DFT results

| Compound | Symmetry | Case | Theory | Remark | ²⁷Al isotropic hyperfine coupling constant [MHz] | ²⁷Al anisotropic hyperfine constant b (A∥ = a + 2b) [MHz] |
|---|---|---|---|---|---|---|
| wurtzite AlN | P63mc | Y on Al's site next to a vacancy of Al, charge 0, spin 3/2, about Cs symmetry, nucleus: Al with 4 N at 1.87 to 1.89 Å, 1.87 Å from the atom with the most spin, mean of 2 alike | DFT-HSE06 | the isotropic part lacks core polarization | -9.43 | 0.38 |